Computed values

Within r2SCAN, Al₅InP₆ [Cm] (remark: doubtful) is found to have a mean electron effective mass of 0.33 m_e.

Ga₂AsCl [Pmn2₁] was studied in PBEsol (remark: doubtful), where its mean electron effective mass equals 0.43 m_e.

K₂Li₈TaNbO₁₀ [P1] was studied in vdW-DF2 (remark: doubtful), where its mean electron effective mass equals 7.78 m_e.

GeHfN₂O [Cm] was studied in PBEsol, where its mean electron effective mass equals 0.49 m_e.

Within PBE, Sc₂Cd₂InGaC₄ [I4̄2m] is found to have a mean electron effective mass of 0.20 m_e.

Li2BiSbO6 [R3] was studied in rSCAN, where its mean electron effective mass equals 0.49 m_e.

Within r2SCAN, Al₇InP₄As₂Sb₂ [Cm] is found to have a mean electron effective mass of 0.35 m_e.

Within rev-vdW-DF2, an isolated sheet of Ge₄SSeTe₂ [Pm] (N = 2 layers) (remark: doubtful) is found to have a mean electron effective mass of 2.50 m_e.

Within r2SCAN+D3(BJ), In₂SeS [Pm] is found to have a mean electron effective mass of 0.15 m_e.

Hg₄SnGeSe₈ [C2] was studied in PBE, where its mean electron effective mass equals 0.06 m_e.

InGa4As5 [R3m] was studied in r2SCAN, where its mean electron effective mass equals 0.04 m_e.

Cs₄Cd₃PbBr₁₂ [Im3̄m] was studied in r2SCAN, where its mean electron effective mass equals 0.54 m_e.

Within PBEsol, In2Ga4Al6As3P9 [P1] is found to have a mean electron effective mass of 0.33 m_e.

Within LDA, Bi₄O₄IBr₃ [Pm] is found to have a mean electron effective mass of 0.69 m_e.

Within LDA, an isolated sheet of 3R-molybdenum diselenide [R3m] (N = 2 layers) is found to have a mean electron effective mass of 0.68 m_e.

An isolated sheet of antimony oxysulfide [C2/m] (1 ML) was studied in rev-vdW-DF2, where its mean electron effective mass equals 0.67 m_e.

Within PBE, Al₄In₂P₂As₃Sb [Cm] is found to have a mean electron effective mass of 0.11 m_e.

Al₃InBP₅ [Cm] was studied in r2SCAN, where its mean electron effective mass equals 0.43 m_e.

KRb₂Au₃Sb₂ [R3̄m] was studied in PBE (remark: doubtful), where its mean electron effective mass equals 0.39 m_e.

MoW2O9 [Cmmm] was studied in LDA (remark: doubtful: the gap is so narrow that the bands may be inverted), where its mean electron effective mass equals 0.22 m_e.

Within PBE+D3(BJ), In3AlO6 [R3] is found to have a mean electron effective mass of 0.20 m_e.

Within PBE+D3, K₂Na₃Ag₃Se₄ [Cm] is found to have a mean electron effective mass of 0.25 m_e.

Within PBE, Ba2SrZr2SnO9 [Cmmm] is found to have a mean electron effective mass of 0.77 m_e.

Al₂Cl₃F₃ [Fmmm] was studied in r2SCAN, where its mean electron effective mass equals 0.40 m_e.